Relaxed structures from a DFT study of these cases, among others:
- the reaction GaBr* + F* + HBr(g) → GaBr2* + HF(g) at a top Ga atom (originally bonded to 5 F) on GaF3(01-12) at its fivefold site
- the reaction GaBr2* + F* → Ga vacancy + GaFBr2(g) at a top Ga atom (originally bonded to 5 F) on GaF3(01-12) at its fivefold site
- the reaction Ga* + 3 F* → Ga vacancy + GaF3(g) at a top Ga atom (originally bonded to 5 F) on GaF3(01-12) at its fivefold site
- the reaction Ga* + 3 F* + 2 HBr(g) → Ga vacancy + GaFBr2(g) + 2 HF(g) at a top Ga atom (originally bonded to 5 F) on GaF3(01-12) at its fivefold site
- the vacancy left by removing a top Ga atom (originally bonded to 5 F) and 3 F on GaF3(01-12) at its fivefold site
- the etch reaction GaF3(s) + 2 HBr(g) → GaFBr2(g) + 2 HF(g) of bulk GaF3 (R-3c)
- gaseous GaFBr2
- the reaction GaBr* + F* + SiBr4(g) → GaBr2* + SiFBr3(g) at a top Ga atom (originally bonded to 5 F) on GaF3(01-12) at its fivefold site

They can include metastable forms and reference structures, such as a clean host or a free molecule. Learned potentials proposed many of the starting structures, and made any amorphous part.

A slab (Br2F142Ga48), relaxed in r2SCAN+rVV10 with the first 56 atoms held:
192
Lattice="14.2072 0 0 0.9766 14.1736 0 0 0 30" pbc="T T F"
F 6.819 0.623 6
F 13.922 0.623 6
F 3.511 4.167 6.001
F 10.614 4.166 6
F 7.306 7.71 6
F 14.411 7.71 6
F 3.999 11.253 6
F 11.103 11.253 6
F 2.131 0.551 7.268
F 9.235 0.551 7.268
F 4.355 1.89 7.332
F 11.459 1.89 7.331
F 5.927 4.095 7.269
F 13.031 4.095 7.268
F 1.047 5.433 7.332
F 8.151 5.433 7.331
F 2.62 7.638 7.269
F 9.723 7.638 7.268
F 4.843 8.977 7.332
F 11.947 8.977 7.331
F 6.415 11.182 7.269
F 13.519 11.181 7.269
F 1.536 12.52 7.332
F 8.639 12.52 7.331
Ga 0.254 0.226 7.605
Ga 7.357 0.226 7.605
Ga 4.05 3.77 7.606
Ga 11.153 3.77 7.605
Ga 0.742 7.313 7.606
Ga 7.846 7.313 7.605
Ga 4.538 10.857 7.606
Ga 11.642 10.857 7.605
Ga 3.792 0.278 8.02
Ga 10.896 0.278 8.02
Ga 0.484 3.821 8.02
Ga 7.588 3.821 8.02
Ga 4.28 7.365 8.02
Ga 11.384 7.365 8.02
Ga 0.973 10.908 8.02
Ga 8.076 10.908 8.02
F 7.137 2.047 8.249
F 14.241 2.047 8.249
F 2.252 3.317 8.225
F 9.355 3.317 8.225
F 3.829 5.591 8.25
F 10.933 5.591 8.249
F 6.048 6.86 8.226
F 13.151 6.86 8.225
F 7.626 9.134 8.249
F 14.729 9.134 8.25
F 2.74 10.403 8.226
F 9.844 10.403 8.225
F 4.318 12.678 8.249
F 11.421 12.678 8.249
F 6.536 13.947 8.225
F 13.639 13.947 8.225
F 4.584 3.43 9.452
F 11.68 3.45 9.466
F 1.217 7.027 9.511
F 8.371 6.993 9.464
F 5.065 10.528 9.458
F 12.158 10.536 9.469
F 1.754 14.074 9.459
F 8.857 14.075 9.464
F 3.418 0.876 9.709
F 10.517 0.881 9.708
F 7.225 4.422 9.712
F 14.317 4.415 9.712
F 3.907 7.978 9.702
F 11.047 7.96 9.723
F 7.702 11.507 9.711
F 14.798 11.494 9.712
F 12.869 0.895 10.847
F 2.467 4.409 10.847
F 4.834 5.773 10.842
F 6.259 7.968 10.824
F 2.948 11.507 10.838
F 5.77 0.878 10.857
F 1.024 2.24 10.86
F 8.125 2.242 10.872
F 9.576 4.431 10.86
F 11.929 5.793 10.901
F 8.606 9.326 10.889
F 10.046 11.517 10.859
F 5.292 12.863 10.869
F 12.393 12.874 10.876
F 13.367 7.987 10.965
F 1.494 9.313 10.971
Ga 0.467 0.472 11.206
Ga 7.575 0.467 11.214
Ga 4.276 4.002 11.192
Ga 11.381 4.013 11.217
Ga 8.053 7.551 11.219
Ga 4.747 11.086 11.207
Ga 11.849 11.097 11.221
Ga 0.956 7.539 11.327
Ga 4.025 0.462 11.475
Ga 11.13 0.477 11.474
Ga 0.726 4.006 11.478
Ga 7.835 4.015 11.481
Ga 4.521 7.544 11.457
Ga 11.616 7.562 11.52
Ga 1.198 11.112 11.474
Ga 8.306 11.102 11.48
F 2.214 0.049 11.821
F 9.321 0.053 11.827
F 3.743 2.292 11.831
F 10.835 2.303 11.835
F 6.025 3.585 11.816
F 13.123 3.583 11.836
F 7.529 5.84 11.842
F 2.73 7.065 11.775
F 9.802 7.12 11.805
F 4.241 9.374 11.837
F 6.497 10.678 11.821
F 13.593 10.694 11.836
F 0.895 12.946 11.814
F 8.016 12.931 11.84
F 0.413 5.81 11.862
F 11.309 9.395 11.855
F 0.102 1.13 12.967
F 7.212 1.11 12.982
F 3.915 4.636 12.95
F 11.028 4.648 12.987
F 7.621 8.184 12.985
F 4.38 11.711 12.984
F 11.459 11.74 12.991
F 4.563 0.089 13.223
F 11.668 0.13 13.229
F 1.243 3.671 13.246
F 8.398 3.688 13.234
F 5.125 7.212 13.197
F 0.632 8.041 13.159
F 8.834 10.76 13.24
F 1.77 10.851 13.209
F 12.141 7.264 13.302
F 3.029 8.188 14.089
F 9.963 8.159 14.233
F 2.502 1.048 14.434
F 4.934 2.383 14.379
F 11.983 2.45 14.429
F 6.319 4.526 14.416
F 6.737 11.64 14.404
F 13.826 11.704 14.403
F 2.062 13.127 14.406
F 9.591 1.024 14.452
F 1.656 5.953 14.51
F 8.58 6.021 14.539
F 9.14 13.071 14.46
Ga 4.524 4.162 14.607
F 13.394 4.596 14.606
F 12.369 9.559 14.614
Ga 0.691 0.737 14.653
Ga 7.788 0.695 14.668
Ga 11.584 4.236 14.679
Ga 8.196 7.813 14.686
F 5.298 9.533 14.692
Ga 4.941 11.362 14.683
Ga 12.033 11.374 14.685
Ga 1.377 7.802 14.899
Ga 4.657 7.729 15.023
Ga 1.437 11.416 15.05
Ga 4.3 0.682 15.074
Ga 11.403 0.701 15.081
Ga 1.051 4.223 15.114
Ga 8.095 4.206 15.106
Ga 11.652 7.811 15.128
Ga 8.536 11.323 15.087
F 13.253 0.257 15.338
F 2.903 3.698 15.315
F 4.375 5.842 15.328
F 1.039 9.609 15.302
F 6.149 0.225 15.359
F 0.532 2.379 15.439
F 7.628 2.357 15.44
F 9.935 3.747 15.362
F 11.262 5.908 15.377
F 6.516 7.412 15.431
F 10.382 10.938 15.397
F 3.297 10.97 15.388
F 8.084 9.473 15.458
F 4.821 13.027 15.459
F 11.9 13.038 15.461
Br 13.753 7.327 16.359
F 10.818 8.257 16.613
F 1.081 12.025 16.645
F 3.972 1.303 16.665
F 11.073 1.305 16.68
F 7.71 4.752 16.714
F 8.111 11.893 16.676
F 0.849 4.641 16.792
Br 3.318 8.021 16.959

A slab (Br2F142Ga48), relaxed in r2SCAN+rVV10 with the first 56 atoms held:
192
Lattice="14.2072 0 0 0.9766 14.1736 0 0 0 30" pbc="T T F"
F 6.819 0.623 6
F 13.922 0.623 6
F 3.511 4.167 6.001
F 10.614 4.166 6
F 7.306 7.71 6
F 14.411 7.71 6
F 3.999 11.253 6
F 11.103 11.253 6
F 2.131 0.551 7.268
F 9.235 0.551 7.268
F 4.355 1.89 7.332
F 11.459 1.89 7.331
F 5.927 4.095 7.269
F 13.031 4.095 7.268
F 1.047 5.433 7.332
F 8.151 5.433 7.331
F 2.62 7.638 7.269
F 9.723 7.638 7.268
F 4.843 8.977 7.332
F 11.947 8.977 7.331
F 6.415 11.182 7.269
F 13.519 11.181 7.269
F 1.536 12.52 7.332
F 8.639 12.52 7.331
Ga 0.254 0.226 7.605
Ga 7.357 0.226 7.605
Ga 4.05 3.77 7.606
Ga 11.153 3.77 7.605
Ga 0.742 7.313 7.606
Ga 7.846 7.313 7.605
Ga 4.538 10.857 7.606
Ga 11.642 10.857 7.605
Ga 3.792 0.278 8.02
Ga 10.896 0.278 8.02
Ga 0.484 3.821 8.02
Ga 7.588 3.821 8.02
Ga 4.28 7.365 8.02
Ga 11.384 7.365 8.02
Ga 0.973 10.908 8.02
Ga 8.076 10.908 8.02
F 7.137 2.047 8.249
F 14.241 2.047 8.249
F 2.252 3.317 8.225
F 9.355 3.317 8.225
F 3.829 5.591 8.25
F 10.933 5.591 8.249
F 6.048 6.86 8.226
F 13.151 6.86 8.225
F 7.626 9.134 8.249
F 14.729 9.134 8.25
F 2.74 10.403 8.226
F 9.844 10.403 8.225
F 4.318 12.678 8.249
F 11.421 12.678 8.249
F 6.536 13.947 8.225
F 13.639 13.947 8.225
F 4.584 3.436 9.453
F 11.678 3.436 9.457
F 1.226 7.025 9.511
F 8.373 6.993 9.474
F 5.069 10.531 9.456
F 12.119 10.567 9.515
F 1.755 14.082 9.459
F 8.85 14.082 9.467
F 3.417 0.884 9.707
F 10.514 0.866 9.712
F 7.216 4.43 9.709
F 14.312 4.42 9.709
F 3.921 7.982 9.704
F 10.99 7.976 9.693
F 7.72 11.512 9.712
F 14.811 11.491 9.712
F 12.864 0.901 10.841
F 2.462 4.421 10.844
F 4.839 5.782 10.845
F 11.905 5.775 10.827
F 2.953 11.508 10.829
F 5.762 0.894 10.859
F 1.019 2.25 10.862
F 8.113 2.251 10.869
F 9.567 4.439 10.855
F 6.28 7.979 10.87
F 13.376 7.974 10.932
F 8.606 9.326 10.889
F 10.057 11.528 10.943
F 5.291 12.874 10.867
F 12.391 12.861 10.933
F 1.519 9.299 10.976
Ga 0.457 0.475 11.208
Ga 7.566 0.471 11.219
Ga 4.27 4.011 11.19
Ga 11.371 3.999 11.204
Ga 8.075 7.556 11.232
Ga 4.747 11.095 11.203
Ga 0.967 7.543 11.329
Ga 11.857 11.09 11.336
Ga 11.616 7.548 11.418
Ga 4.019 0.471 11.475
Ga 11.125 0.467 11.48
Ga 0.721 4.011 11.475
Ga 7.827 4.02 11.474
Ga 4.526 7.553 11.456
Ga 1.205 11.11 11.48
Ga 8.304 11.112 11.485
F 2.209 0.064 11.82
F 9.307 0.065 11.835
F 3.736 2.306 11.829
F 10.821 2.304 11.82
F 6.017 3.606 11.827
F 13.115 3.601 11.837
F 7.536 5.85 11.846
F 2.738 7.058 11.781
F 11.291 9.34 11.83
F 4.246 9.377 11.837
F 13.624 10.631 11.812
F 6.493 10.677 11.806
F 0.896 12.947 11.807
F 7.993 12.943 11.839
F 0.409 5.82 11.857
F 9.82 7.134 11.853
F 3.902 4.658 12.949
F 7.193 1.133 12.981
F 0.107 1.156 12.964
F 11.009 4.638 12.976
F 7.76 8.189 13.044
F 4.386 11.717 12.979
F 11.566 11.619 13.131
F 4.543 0.106 13.23
F 11.681 0.166 13.219
F 8.379 3.695 13.235
F 12.129 7.061 13.17
F 5.165 7.229 13.195
F 0.614 8.025 13.185
F 8.79 10.748 13.238
F 1.805 10.833 13.195
F 1.245 3.717 13.253
F 3.05 8.22 14.036
F 12.271 9.38 14.287
F 13.878 11.751 14.307
F 2.08 13.147 14.341
F 9.571 1.084 14.438
F 4.903 2.406 14.368
F 11.994 2.442 14.404
F 6.297 4.547 14.449
F 6.71 11.644 14.396
F 2.49 1.079 14.471
F 8.574 6.032 14.479
F 9.11 13.094 14.452
Ga 4.499 4.176 14.605
F 13.378 4.627 14.583
F 1.583 6.016 14.57
Ga 0.678 0.735 14.653
Ga 7.785 0.716 14.662
Ga 11.58 4.2 14.658
F 5.292 9.53 14.743
Ga 4.92 11.378 14.689
Ga 8.165 7.79 14.776
Ga 11.882 7.7 14.901
Ga 1.42 7.864 14.918
Ga 4.642 7.744 14.992
F 10.051 8.07 14.995
Ga 12.136 11.269 14.951
Ga 1.39 11.46 15.026
Ga 4.29 0.694 15.083
Ga 11.384 0.671 15.079
Ga 1.019 4.233 15.121
Ga 8.086 4.21 15.094
Ga 8.531 11.344 15.078
F 13.254 0.259 15.347
F 2.875 3.75 15.338
F 4.34 5.873 15.308
F 0.994 9.628 15.287
F 10.302 10.862 15.334
F 6.141 0.257 15.357
F 0.511 2.399 15.426
F 9.931 3.776 15.363
F 11.303 5.905 15.375
F 3.279 10.958 15.356
F 11.815 13.088 15.381
F 7.609 2.385 15.451
F 6.476 7.383 15.481
F 8.007 9.468 15.459
F 4.804 13.046 15.471
Br 13.628 7.431 16.435
F 12.693 10.684 16.506
F 11.088 1.375 16.647
F 1.221 12.121 16.628
F 4.004 1.353 16.669
F 7.761 4.843 16.688
F 8.046 11.883 16.664
F 0.77 4.696 16.783
Br 3.166 7.996 16.897

A slab (Br2F142Ga48), relaxed in r2SCAN+rVV10 with the first 56 atoms held:
192
Lattice="14.2072 0 0 0.9766 14.1736 0 0 0 30" pbc="T T F"
F 6.819 0.623 6
F 13.922 0.623 6
F 3.511 4.167 6.001
F 10.614 4.166 6
F 7.306 7.71 6
F 14.411 7.71 6
F 3.999 11.253 6
F 11.103 11.253 6
F 2.131 0.551 7.268
F 9.235 0.551 7.268
F 4.355 1.89 7.332
F 11.459 1.89 7.331
F 5.927 4.095 7.269
F 13.031 4.095 7.268
F 1.047 5.433 7.332
F 8.151 5.433 7.331
F 2.62 7.638 7.269
F 9.723 7.638 7.268
F 4.843 8.977 7.332
F 11.947 8.977 7.331
F 6.415 11.182 7.269
F 13.519 11.181 7.269
F 1.536 12.52 7.332
F 8.639 12.52 7.331
Ga 0.254 0.226 7.605
Ga 7.357 0.226 7.605
Ga 4.05 3.77 7.606
Ga 11.153 3.77 7.605
Ga 0.742 7.313 7.606
Ga 7.846 7.313 7.605
Ga 4.538 10.857 7.606
Ga 11.642 10.857 7.605
Ga 3.792 0.278 8.02
Ga 10.896 0.278 8.02
Ga 0.484 3.821 8.02
Ga 7.588 3.821 8.02
Ga 4.28 7.365 8.02
Ga 11.384 7.365 8.02
Ga 0.973 10.908 8.02
Ga 8.076 10.908 8.02
F 7.137 2.047 8.249
F 14.241 2.047 8.249
F 2.252 3.317 8.225
F 9.355 3.317 8.225
F 3.829 5.591 8.25
F 10.933 5.591 8.249
F 6.048 6.86 8.226
F 13.151 6.86 8.225
F 7.626 9.134 8.249
F 14.729 9.134 8.25
F 2.74 10.403 8.226
F 9.844 10.403 8.225
F 4.318 12.678 8.249
F 11.421 12.678 8.249
F 6.536 13.947 8.225
F 13.639 13.947 8.225
F 4.592 3.434 9.447
F 11.637 3.484 9.51
F 1.232 7.034 9.507
F 8.379 7.002 9.477
F 5.063 10.532 9.461
F 12.156 10.52 9.465
F 1.75 14.068 9.459
F 8.845 14.073 9.464
F 3.413 0.874 9.709
F 10.515 0.864 9.709
F 7.247 4.437 9.712
F 14.332 4.425 9.706
F 3.918 7.989 9.7
F 10.988 7.985 9.696
F 7.694 11.503 9.711
F 14.792 11.488 9.713
F 12.862 0.878 10.848
F 1.045 2.231 10.845
F 2.476 4.426 10.823
F 4.845 5.789 10.831
F 2.94 11.503 10.844
F 5.758 0.874 10.859
F 8.116 2.244 10.867
F 11.908 5.784 10.908
F 6.278 7.991 10.86
F 13.374 7.992 10.908
F 8.606 9.331 10.897
F 10.038 11.503 10.853
F 5.284 12.864 10.882
F 12.387 12.856 10.869
F 9.588 4.456 10.951
F 1.493 9.314 10.987
Ga 0.461 0.479 11.206
Ga 7.568 0.472 11.214
Ga 4.274 4.013 11.183
Ga 8.068 7.555 11.235
Ga 4.742 11.092 11.208
Ga 11.844 11.092 11.211
Ga 11.389 3.995 11.332
Ga 0.96 7.537 11.325
Ga 4.527 7.551 11.449
Ga 11.616 7.56 11.417
Ga 4.013 0.472 11.479
Ga 11.122 0.461 11.482
Ga 0.739 4.001 11.472
Ga 7.835 4.02 11.484
Ga 1.189 11.116 11.477
Ga 8.296 11.109 11.481
F 2.206 0.048 11.825
F 9.305 0.026 11.809
F 3.739 2.303 11.826
F 10.805 2.268 11.84
F 13.159 3.531 11.796
F 6.019 3.598 11.802
F 0.414 5.817 11.843
F 7.526 5.861 11.847
F 2.738 7.074 11.78
F 4.242 9.378 11.833
F 11.32 9.379 11.845
F 6.491 10.681 11.829
F 13.584 10.686 11.835
F 0.893 12.945 11.817
F 8.005 12.93 11.841
F 9.821 7.175 11.876
F 3.93 4.669 12.934
F 0.095 1.129 12.969
F 7.181 1.103 12.979
F 7.729 8.224 13.032
F 4.355 11.697 12.995
F 11.415 11.694 12.987
F 11.163 4.552 13.122
F 11.648 0.046 13.218
F 4.521 0.086 13.234
F 1.318 3.675 13.208
F 8.335 3.677 13.233
F 5.161 7.247 13.193
F 12.188 7.258 13.181
F 0.616 8.048 13.167
F 1.745 10.857 13.222
F 8.818 10.771 13.255
F 3.056 8.274 14.036
F 11.979 2.353 14.323
F 9.554 1.021 14.367
F 4.895 2.384 14.358
F 13.488 4.708 14.37
F 13.773 11.649 14.39
F 6.694 11.654 14.401
F 2.459 1.034 14.483
F 6.29 4.522 14.459
F 1.656 6.031 14.468
F 8.545 6.059 14.467
F 1.998 13.136 14.456
F 9.112 13.079 14.492
Ga 4.494 4.166 14.599
Ga 7.772 0.723 14.671
Ga 0.636 0.77 14.677
F 12.287 9.521 14.672
Ga 4.896 11.381 14.703
Ga 11.978 11.381 14.687
Ga 8.148 7.802 14.754
F 5.27 9.552 14.782
Ga 11.831 7.665 14.936
Ga 1.428 7.827 14.896
F 10.031 8.19 14.879
Ga 11.714 4.135 14.955
Ga 4.628 7.738 14.991
Ga 4.276 0.696 15.08
Ga 11.368 0.727 15.059
Ga 8.104 4.207 15.105
Ga 0.984 4.271 15.074
Ga 1.385 11.416 15.051
Ga 8.485 11.353 15.084
F 6.126 0.228 15.346
F 2.87 3.729 15.286
F 9.879 3.737 15.287
F 4.345 5.874 15.297
F 11.17 5.989 15.285
F 0.959 9.585 15.286
F 13.222 0.264 15.382
F 0.497 2.435 15.422
F 10.339 10.93 15.428
F 3.245 10.975 15.4
F 11.871 13.027 15.449
F 7.593 2.366 15.47
F 6.464 7.42 15.483
F 8.003 9.489 15.454
F 4.79 13.035 15.487
Br 13.623 7.33 16.407
F 12.314 3.902 16.575
F 10.884 1.197 16.658
F 3.989 1.328 16.676
F 0.96 4.832 16.724
F 7.72 4.871 16.675
F 0.983 11.923 16.669
F 8.064 11.853 16.698
Br 3.141 7.97 16.893

A slab (Br2F142Ga48), relaxed in r2SCAN+rVV10 with the first 56 atoms held:
192
Lattice="14.2072 0 0 0.9766 14.1736 0 0 0 30" pbc="T T F"
F 6.819 0.623 6
F 13.922 0.623 6
F 3.511 4.167 6.001
F 10.614 4.166 6
F 7.306 7.71 6
F 14.411 7.71 6
F 3.999 11.253 6
F 11.103 11.253 6
F 2.131 0.551 7.268
F 9.235 0.551 7.268
F 4.355 1.89 7.332
F 11.459 1.89 7.331
F 5.927 4.095 7.269
F 13.031 4.095 7.268
F 1.047 5.433 7.332
F 8.151 5.433 7.331
F 2.62 7.638 7.269
F 9.723 7.638 7.268
F 4.843 8.977 7.332
F 11.947 8.977 7.331
F 6.415 11.182 7.269
F 13.519 11.181 7.269
F 1.536 12.52 7.332
F 8.639 12.52 7.331
Ga 0.254 0.226 7.605
Ga 7.357 0.226 7.605
Ga 4.05 3.77 7.606
Ga 11.153 3.77 7.605
Ga 0.742 7.313 7.606
Ga 7.846 7.313 7.605
Ga 4.538 10.857 7.606
Ga 11.642 10.857 7.605
Ga 3.792 0.278 8.02
Ga 10.896 0.278 8.02
Ga 0.484 3.821 8.02
Ga 7.588 3.821 8.02
Ga 4.28 7.365 8.02
Ga 11.384 7.365 8.02
Ga 0.973 10.908 8.02
Ga 8.076 10.908 8.02
F 7.137 2.047 8.249
F 14.241 2.047 8.249
F 2.252 3.317 8.225
F 9.355 3.317 8.225
F 3.829 5.591 8.25
F 10.933 5.591 8.249
F 6.048 6.86 8.226
F 13.151 6.86 8.225
F 7.626 9.134 8.249
F 14.729 9.134 8.25
F 2.74 10.403 8.226
F 9.844 10.403 8.225
F 4.318 12.678 8.249
F 11.421 12.678 8.249
F 6.536 13.947 8.225
F 13.639 13.947 8.225
F 4.578 3.43 9.453
F 11.692 3.432 9.452
F 1.224 7.031 9.517
F 8.342 7.02 9.488
F 5.059 10.533 9.463
F 12.165 10.54 9.463
F 1.751 14.075 9.462
F 8.854 14.073 9.462
F 3.411 0.874 9.71
F 10.514 0.876 9.708
F 7.214 4.419 9.707
F 14.323 4.415 9.714
F 3.921 7.979 9.706
F 11.054 7.979 9.71
F 7.698 11.498 9.713
F 14.799 11.494 9.713
F 9.578 4.411 10.832
F 4.837 5.775 10.845
F 2.941 11.508 10.849
F 5.76 0.882 10.855
F 12.864 0.89 10.851
F 1.023 2.242 10.87
F 8.121 2.237 10.858
F 2.467 4.412 10.856
F 11.953 5.777 10.858
F 6.27 7.985 10.872
F 8.614 9.324 10.942
F 10.044 11.516 10.854
F 5.282 12.865 10.883
F 12.387 12.869 10.882
F 13.384 7.983 10.96
F 1.498 9.316 10.984
Ga 0.462 0.474 11.208
Ga 7.567 0.469 11.209
Ga 4.279 4.006 11.194
Ga 11.384 4.007 11.191
Ga 4.742 11.085 11.214
Ga 11.844 11.091 11.215
Ga 0.966 7.541 11.34
Ga 8.059 7.548 11.289
Ga 4.018 0.468 11.477
Ga 11.122 0.472 11.474
Ga 0.727 4.009 11.483
Ga 7.835 4.011 11.468
Ga 4.531 7.548 11.464
Ga 11.623 7.546 11.483
Ga 1.192 11.114 11.478
Ga 8.3 11.106 11.482
F 9.826 7.046 11.737
F 2.206 0.055 11.829
F 9.312 0.056 11.83
F 3.736 2.298 11.834
F 10.84 2.299 11.828
F 6.022 3.576 11.814
F 13.125 3.583 11.834
F 7.516 5.819 11.84
F 2.74 7.066 11.783
F 4.235 9.376 11.846
F 11.337 9.383 11.83
F 6.489 10.685 11.828
F 13.589 10.701 11.839
F 0.893 12.949 11.822
F 8.003 12.941 11.828
F 0.42 5.813 11.874
F 0.093 1.136 12.973
F 7.198 1.126 12.975
F 3.914 4.65 12.955
F 11.025 4.638 12.953
F 4.347 11.706 12.993
F 11.436 11.717 12.997
F 7.693 8.113 13.077
F 4.546 0.099 13.233
F 11.653 0.102 13.228
F 8.408 3.671 13.214
F 5.153 7.212 13.2
F 12.178 7.216 13.248
F 0.659 8.048 13.183
F 8.83 10.833 13.244
F 1.736 10.851 13.228
F 1.242 3.687 13.261
F 10.048 8.328 13.904
F 3.075 8.195 14.095
F 9.586 1.044 14.446
F 2.485 1.055 14.441
F 4.914 2.401 14.382
F 12.006 2.412 14.374
F 6.331 4.533 14.397
F 6.689 11.699 14.372
F 13.77 11.652 14.424
F 2.034 13.126 14.424
F 8.644 6.021 14.452
F 9.125 13.119 14.469
Ga 4.535 4.183 14.607
Ga 11.584 4.182 14.631
F 13.383 4.575 14.606
F 1.6 5.988 14.554
Ga 0.677 0.743 14.658
Ga 7.775 0.744 14.665
Ga 4.905 11.386 14.697
Ga 11.968 11.383 14.705
Ga 8.411 7.835 14.823
F 12.227 9.548 14.757
F 5.288 9.566 14.775
Ga 1.411 7.824 14.931
Ga 4.734 7.733 15.017
Ga 11.482 7.749 14.995
Ga 4.287 0.697 15.08
Ga 11.391 0.698 15.071
Ga 1.038 4.227 15.129
Ga 8.122 4.251 15.066
Ga 1.398 11.415 15.057
Ga 8.474 11.389 15.076
F 13.243 0.255 15.344
F 9.947 3.704 15.333
F 2.901 3.75 15.327
F 4.424 5.859 15.349
F 11.225 5.86 15.294
F 0.996 9.599 15.332
F 6.137 0.263 15.363
F 7.625 2.4 15.438
F 6.588 7.453 15.445
F 8.057 9.558 15.392
F 3.259 10.981 15.403
F 0.532 2.383 15.461
F 10.323 10.999 15.458
F 4.788 13.048 15.48
F 11.881 13.052 15.477
F 9.904 7.795 16.145
Br 13.515 7.379 16.324
F 3.959 1.331 16.668
F 11.087 1.339 16.662
F 7.763 4.812 16.675
F 1.025 12.006 16.656
F 8.03 11.955 16.665
F 0.805 4.695 16.791
Br 3.2 7.958 16.915
